Formula, Functional, Work of interfacial separation [J m-2], Shortest interatomic distance across the interface [Å], Potential step due to the interface dipole [eV]
P-43m Cu3TaSe4(110) on P63/mmc WS2(0001), r2SCAN+rVV10, 0.35, 2.22, 0.40